Calculated properties

Within r²SCAN, Gd3Ni2Hg2 (Cmmm) is found to have a density of states at the Fermi level with spin-orbit coupling of 0.63 per eV per atom.
Within r²SCAN, tetragonal Ca-Pt-In-Al compound Ca$_{2}$Pt$_{5}$InAl$_{2}$ (P4/mbm) is found to have an imaginary part of the dielectric constant due to interband transitions at 0.5 eV of 74, an imaginary part of the dielectric constant due to interband transitions at 0.75 eV of 49, an imaginary part of the dielectric constant due to interband transitions at 1 eV of 40, an imaginary part of the dielectric constant due to interband transitions at 1.25 eV of 29, an imaginary part of the dielectric constant due to interband transitions at 1.5 eV of 24 and an imaginary part of the dielectric constant due to interband transitions at 2 eV of 15.
Within r²SCAN, Y6Zn5Al (Cmmm) is found to have a Re ε$_{r}$ at 633 nm wavelength of 3.5 and an imaginary relative permittivity (2nk) at 633 nm of 20.
Within r²SCAN+rVV10, monoclinic TlHI$_{2}$ (P2$_{1}$/c) is found to have a calculated E$_{gap}$ of 3.03 eV.